Computed values

With HSE06 on r2SCAN geometries, we obtain for an In atom (bonded to 6 O; 3.61 Å from the defect) at interstitial H (charge -1; as a hydroxyl; nearest metals Zn at 2.3 Å, Zn at 2.4 Å, Ga at 2.6 Å, In at 2.6 Å and In at 3.0 Å) in amorphous 1:3:2 indium-gallium-zinc oxide (remark: such values missed their lab check, which had only other elements; a learned potential made the glass; metals trap two of the electrons, and in HSE06 such forms are almost never as stable as charge +1) a C_Q(¹¹⁵In) of 120 MHz. With r2SCAN with semicore states, we obtain for an In atom (bonded to 6 O at 2.10 to 2.29 Å) in amorphous In-Ga-Zn oxide (In:Ga:Zn = 1:1:2) (defect-free, quenched sample 8) (remark: such values missed their lab check, which had only other elements; a learned potential made the glass) a C_Q(¹¹⁵In) of -156 MHz.